LiScBr₄ (P2/m)
functional: r2SCAN+D3(BJ)
remark: without LO-TO splitting
highest zone-center phonon frequency: 326 cm⁻¹

KTlSeS (Ima2), +1.5% uniaxial strain along [010]
functional: DFT-PBEsol
calculated band gap: 1.2 eV

Ta2Pd (P4/nmm), at 2 GPa
functional: DFT (r2SCAN)
density of states within about 0.2 eV of the Fermi level: 0.776 states/eV per atom

TaIrTiAl (F-43m)
functional: hybrid DFT (HSE06)
remark: not the ground state
calculated band gap: 0.0 eV

spinel CdIn₂O₄, +2% biaxial strain in the (110) plane, other dimensions held
functional: hybrid DFT (HSE06)
calculated band gap: 2.3 eV

Mo2RhAg (Pmmm)
functional: DFT (LDA)
remark: doubtful: it includes the strain energy of another functional's geometry
formation energy: 0.2 eV per atom

TaPt (Amm2)
functional: PBEsol+SOC
density of states within about 0.2 eV of the Fermi level: 0.817 states/eV per atom

Cd5S2SeTe2 (R3m)
functional: DFT (r2SCAN)
formation energy: -0.7 eV per atom

Al₂NP (Pmc2₁), -4.5% uniaxial strain along [010], other dimensions held
functional: DFT (LDA)
calculated smallest direct gap: 0.856 eV

NbNi (P4/mmm)
functional: AM05
remark: without LO-TO splitting
highest zone-center phonon frequency: 242 cm⁻¹

Cu₂Zn₃ (P3̄m1)
functional: DFT (r2SCAN)
resistivity times mean free path, ρλ (along c): 7.606 10⁻¹⁶ Ω m²

AuTaO₃ (R3̄c), on the lattice of AgTaO3
functional: DFT-PBEsol
remark: doubtful: two programs disagree under PBEsol
lowest optical phonon at the zone centre (negative if imaginary): -44.08 cm⁻¹

CaPbHf₂O₆ (Imm2)
functional: DFT (r2SCAN)
volume: 13 Å³ per atom

Ti₂CSi (Pmc2₁)
functional: DFT-PBEsol
remark: without LO-TO splitting
highest zone-center phonon frequency: 519 cm⁻¹

Sc₂Co₃Ga (R3̄m), +1% uniaxial strain along [1-100], other dimensions held
functional: DFT (LDA)
density of states within about 0.2 eV of the Fermi level: 1.123 states/eV per atom
energy relative to the unstrained cell: 1.080 meV/atom
uniaxial stress, positive in tension: 2.675 GPa

CsKTeBr4I2 (I-4m2)
functional: hybrid DFT (HSE06)
formation energy: -1.1 eV per atom

TiCoAl (I4mm)
functional: MS1
density of states within about 0.2 eV of the Fermi level: 0.963 states/eV per atom
mean Fermi velocity: 2.120 10⁵ m/s

C2CuN2S2 (P21/c)
functional: r2SCAN+D3(BJ)
mean distance from the Cu site to its 2 nearest neighbours: 1.862 Å

Ag₂HgBr₂I₂ (P1)
functional: GFN1-xTB (tight binding)
lowest optical phonon at the zone centre (negative if imaginary): 37.67 cm⁻¹

AgAlSe₂ (P3m1)
functional: LDA (VWN)
remark: doubtful: it includes the strain energy of another functional's geometry
energy relative to the I-42d structure: 48.23 meV/atom

ZrW₂Si₆ (C222)
functional: DFT-PBEsol
remark: doubtful: the average over energy may be far from the value at the Fermi level itself, and can even change the other way
density of states within about 0.2 eV of the Fermi level: 0.277 states/eV per atom

Nb₈Ag (I4/mmm), +1% biaxial strain in the (001) plane
functional: r2SCAN+SOC
density of states within about 0.2 eV of the Fermi level: 0.945 states/eV per atom

ScNi₄In (F4̄3m)
functional: DFT-PBEsol
density of states within about 0.2 eV of the Fermi level: 0.739 states/eV per atom
Drude plasma energy (mean over directions): 3.334 eV
resistivity times mean free path, ρλ (mean over directions): 12.32 10⁻¹⁶ Ω m²

ordered Mg₀.₅Hg₀.₅Se (P3m1)
functional: DFT (r2SCAN)
volume: 28 Å³ per atom